First-principles data

the surface reaction Zn(C$_{2}$H$_{5}$)_ad → Zn_ad + C$_{2}$H$_{5}$_ad on Ru(0001) was studied in harmonic transition-state theory on r2SCAN+rVV10//rev-vdW-DF2 (remark: the same calculation in rev-vdW-DF2 missed its lab check on barriers), where its log10 of the forward rate constant in s⁻¹ (200 °C) equals 9.7, its log10 of the forward rate constant in s⁻¹ (300 °C) equals 10.1, its log10 of the forward rate constant in s⁻¹ (400 °C) equals 10.3 and its log10 of the backward rate constant in s⁻¹ (300 °C, per site at unit coverages) equals 6.9.

polar orthorhombic Hf$_{0.5}$Zr$_{0.5}$O$_{2}$ whose cation sites are 6.25% La and 6.25% Al, with 3.12% of the O sites vacant to compensate (zero stress, one Hf$_{14}$Zr$_{14}$La$_{2}$Al$_{2}$O$_{62}$ special quasirandom structure (SQS)) was studied in LDA (remark: the polar phase is strongly distorted), where its mean static permittivity (at fixed strain) equals 36.5, its static permittivity along the long axis a (at fixed strain) equals 21.0, its static permittivity along b (at fixed strain) equals 28.0 and its static permittivity along the polar axis c (at fixed strain) equals 60.7.

bond scission in CH$_{2}$C* to give CH$_{2}$* and a carbon adatom on the Al-terminated (110) facet of γ-TiAl was studied in harmonic transition-state theory on rev-vdW-DF2 (remark: this method missed its lab check on barriers), where its log10 of the forward rate constant in s⁻¹ (200 °C) equals -1.3, its log10 of the forward rate constant in s⁻¹ (300 °C) equals 1.1, its log10 of the forward rate constant in s⁻¹ (400 °C) equals 2.8 and its log10 of the backward rate constant in s⁻¹ (300 °C, per site at unit coverages) equals -1.3.

Within rev-vdW-DF2//r2SCAN+rVV10, the reaction 1/2 I2(g) → I(surface) on I-covered NiAl(110) at a coverage of 8.7 I atoms/nm², starting from the clean surface (0.92 nm² surface cell) (remark: r2SCAN+rVV10 missed its lab check; a rebuilt layer, which a real surface needn't reach) is found to have a mean reaction energy (from zero up to this coverage) of -1.25 eV and a mean reaction energy (from 4.3 per nm² up to this coverage) of -0.88 eV.

A surface Ni atom (bonded to 6 Si, and to Zn of the adsorbate; 1.4 Å below the adsorbate-free surface's top heavy atom) beside reacted ZnEt2 (split into C2H5Zn (on Ni and Si) and C2H5 (on Si)) on bare Pnma-NiSi(010) (shortest cell edge along b) (at a coverage of 0.44/nm²) was studied in r2SCAN on r2SCAN+rVV10 geometries (remark: the thin slab distorts; the surface is metastable, as it has a lower form; other products may be lower), where its Bader charge of Ni (ground state) equals -0.48 e and its Bader charge of Ni (with the core hole, counting its charge) equals -0.09 e.

An N atom (in C8H26N4Zr; bonded to 2 C and Zr; one of 2 alike) of reacted Zr(NMe2)4 (turned into C8H26N4Zr (with H2 from the slab, on O)) on α-cristobalite SiO$_{2}$ (101) with silanol number α$_{OH}$ = 4.9 nm⁻² (single silanols) (at a coverage of 0.61/nm²) was studied in r2SCAN ΔSCF on r2SCAN+rVV10 geometries (remark: its lab check passed, but had no case like this; other products may be lower), where its core-level N 1s binding energy (from the vacuum level of the adsorbate-free surface, calibrated to one measured line) equals 403.41 eV.

Ge on Hf's site in HfZrO4 (space group Pc) (polar orthorhombic phase, Hf and Zr in alternate (001) planes, charge -1, spin 1/2, about C1 symmetry, nucleus: Ge with 3 O at 1.85 to 1.93 Å, part of the defect and with the most spin) was studied in HSE06 (remark: this charge is never the stable one; the isotropic part lacks core polarization), where its isotropic ⁷³Ge hyperfine coupling a equals -1127 MHz and its axial ⁷³Ge hyperfine coupling b (A∥ = a + 2b) equals -13.4 MHz.

Within ωB97M-V with measured sublimation enthalpies, the reaction Ir(cod)Cp(g) + 5/4 CH3CH(CH3)OH(g) → Ir(s) + 13/8 cod(g) + 5/4 CH3C(CH2)OH(g) (cod: 1,5-cyclooctadiene) (remark: this method missed its lab check) is found to have a reaction enthalpy at 298 K of 0.74 eV.

Hf$_{0.5}$Zr$_{0.5}$O$_{2}$, tetragonal, S.G. P42/nmc, cation sites 6.25% La and 6.25% P (zero stress, one Hf$_{14}$Zr$_{14}$La$_{2}$P$_{2}$O$_{64}$ special quasirandom structure (SQS)) was studied in r2SCAN (remark: not checked against measurements; the tetragonal cell is distorted, and is tetragonal only on average; the cell is held, and may deform if free), where its mean optical permittivity equals 4.72.

An O atom (bonded to 2 Ga and 1 Zn; 3.61 Å from the defect) at interstitial H (charge -1; as a hydroxyl; nearest metals Ga at 2.2 Å, Ga at 2.5 Å, Ga at 2.7 Å, Zn at 2.8 Å and In at 3.0 Å) in amorphous form of InGaZnO$_{4}$ was studied in r2SCAN (remark: not checked against measurements; a learned potential made the glass; metals trap two of the electrons, and in HSE06 such forms are almost never as stable as charge +1; includes a lasting rearrangement of the glass; without the cell's charged background, about 0.2 eV higher per unit of positive charge; with the core hole its sign may differ), where its initial-state O 1s binding-energy shift (relative to its element's mean in the defect-free film) equals -0.97 eV and its initial-state O 1s binding-energy shift (relative to the same atom without the defect) equals -0.38 eV.

Within r2SCAN-D4//ωB97X-D3(BJ), the gas-phase dissociative electron attachment e⁻ + 1,3,5-C6H3F3 → C6H3F2⁻ (SMILES Fc1c[c]cc(F)c1) + F (parent molecule: 1,3,5-trifluorobenzene) (remark: not checked against measurements) is found to have a thermochemical threshold energy at 0 K of 3.87 eV.

aqueous-phase scission of the silicon–oxygen bond in Si(OSiH$_{3}$)$_{2}$(OH)-OSiH$_{3}$ (a molecular model for SiO$_{2}$) by H$_{2}$O$_{2}$ (whose oxygen–oxygen bond stays intact) (microsolvated by 3 extra waters, 1 mol/L etchant, associative route) was studied in PBE0-D3(BJ)/SMD//B3LYP-D4 (remark: this method missed its lab check; in ωB97M-V/SMD it lies below a neighboring minimum, so is no barrier from that side), where its Gibbs energy of the first transition state relative to the separated reactants (Si-O forms and H transfer, 25 °C) equals 73.4 kJ/mol.

Within rev-vdW-DF2, Mg_4/α-Al$_{2}$O$_{3}$(0001) (clean surface) (prior to any reaction with the substrate) (remark: the same calculation in r2SCAN+rVV10 missed its lab check; the flat form isn't level) is found to have an energy of the heaped or upright form less the flat-lying form of 0.09 eV.

Br atom elimination from BiBr$_{3}$ upon gas-phase electron capture to leave the BiBr$_{2}$⁻ anion was studied in ωB97M-V//ωB97X-D3(BJ) (remark: not checked against measurements), where its thermochemical threshold energy at 0 K equals -0.06 eV.

Within ωB97M-V/SMD//B3LYP-D4, the first transition state in the aqueous cleavage of the Ge-O bond of Ge(OH)2F-OGe(OH)3 (a cluster model of GeO2) by HCl (3 further explicit waters, etchant at 1 mol/L, its parts already together, associative path; at this point: Ge-Cl forms) is found to have a Ge-O Wiberg bond order (bond to the leaving group) of 0.79, an intrinsic atomic orbital charge on the central Ge of 1.83 e, an intrinsic atomic orbital charge on the leaving O of -0.93 e and a Ge-Cl Wiberg bond order (forming bond) of 0.07.

An O atom (neighbours Zn at 1.92 Å (which has 3 O), Zn at 1.98 Å (4 O), Zn at 2.02 Å (4 O), In at 2.20 Å (6 O); 3.52 Å from the defect) at an O vacancy (charge +1; the missing O was bonded to 4 Zn; nearest metals Zn at 2.0 Å, Zn at 2.1 Å, Zn at 2.2 Å, Zn at 3.2 Å and Zn at 3.3 Å) in amorphous In-Ga-Zn oxide (In:Ga:Zn = 1:1:4) was studied in r2SCAN (remark: not checked against measurements; a learned potential made the glass; this form is never the stable one in HSE06), where its isotropic ¹⁷O hyperfine coupling equals -22.5 MHz, its principal ¹⁷O hyperfine value (smallest in size) equals -17.0 MHz, its principal ¹⁷O hyperfine value (middle in size) equals -17.2 MHz and its principal ¹⁷O hyperfine value (largest in size) equals -33.4 MHz.

Within rev-vdW-DF2//r2SCAN+rVV10, the etch step HCl(g) → Cl (on 1 Ti) + H (on 1 N) (HCl splitting its H-Cl bond, starting over Ti and N) on bare TiN(100) (1.16 nm² cell) (remark: not checked against measurements) is found to have a reaction energy (from the separated reactants to the product) of -1.20 eV.

Within PBE0-D3(BJ) on r2SCAN+rVV10 geometries, the reaction Si-O + H2 → Si-H + H-O of one molecule with one Si-O bond in amorphous SiOCN containing 11 atomic percent hydrogen (modeled as Si$_{40}$O$_{40}$N$_{18}$C$_{10}$H$_{14}$) (attack on Si bonded to 3 O and 1 N, cleaving one typical 1.62 Å bond to O that bridges 2 Si at 120°) (remark: the glass is a bond-switching model; the attacked bond doesn't fully break) is found to have a theoretical gap of the cell at Γ (at the transition state) of 6.51 eV and a theoretical gap of the cell at Γ (in the product) of 6.29 eV.

BuOH adsorbed on Mo(110), with half a layer of O in threefold hollows (2×1) (molecular adsorption, coverage 0.89 nm⁻²) was studied in vdW-DF2 (remark: not checked against measurements), where its adsorption energy (negative if bound) equals -0.92 eV.

Within r2SCAN+rVV10, a bilayer of α-In2Se3-type Ga2S3 (fourfold side down) sliding from AbBcA BaAcB to AbBcA CbBaC stacking (sites lettered from the bottom, anions in capitals) (remark: not checked against measurements; a change to the β form may be easier than sliding) is found to have a sliding barrier (out of AbBcA BaAcB stacking) of 15.61 meV per unit cell, a sliding barrier per area (out of AbBcA BaAcB stacking) of 1.396 meV/Å² and a sliding barrier (out of AbBcA CbBaC stacking) of 13.49 meV per unit cell.

Within ωB97M-V//ωB97X-D3(BJ), the gas-phase ion-pair formation e⁻ + Mo(NtBu)2 → Mo(NtBu)⁻ + NtBu⁺ (rearranged) + e⁻ (remark: not checked against measurements; a ground state's spin is unsure) is found to have a thermochemical threshold energy at 0 K of 9.75 eV.

Within r2SCAN, an O atom (bonded to 3 In and 1 Ga; 2.89 Å from the defect) at an O vacancy holding one H (charge -1; as H on metal; the missing O was bonded to 2 In and 1 Ga; nearest metals In at 1.8 Å, In at 2.2 Å, Ga at 2.9 Å, Ga at 3.2 Å and Ga at 3.2 Å) in amorphous InGaO_x (In/Ga = 2/1) (remark: not checked against measurements; a learned potential made the glass; it may ionize in a larger cell; metals trap two of the electrons, and in HSE06 such forms are almost never as stable as charge +1; without the cell's charged background, about 0.2 eV higher per unit of positive charge; with the core hole its sign may differ) is found to have an initial-state O 1s binding-energy shift (relative to its element's mean in the defect-free film) of 0.32 eV and an initial-state O 1s binding-energy shift (relative to the same atom without the defect) of 0.04 eV.

wurtzite GaN with 16.7% B on the cation sublattice (stress-free, one Ga$_{40}$B$_{8}$N$_{48}$ SQS, most favourable unconstrained ferroelectric reversal path identified in a cell of 48 f.u.) was studied in LDA (remark: not checked against measurements), where its switching barrier equals 116.2 meV per formula unit.

the aqueous conversion of [Ta(O2)3(H2O)2]⁻ (distorted dodecahedral, singlet, ligand bound by 6 O) to [Ta(H2O2)(O2)2(OH)2]⁻ (pentagonal bipyramidal, singlet, ligand bound by 4 O and 1 OH, protonated at O and coordinated O) (balanced by liquid water; ligand, in any protonation state: peroxide) was studied in LC-ωPBE-D3(BJ)/SMD//B3LYP-D4 with no outer waters (remark: not checked against measurements), where its standard Gibbs energy change at 25 °C equals 4.3 kJ/mol.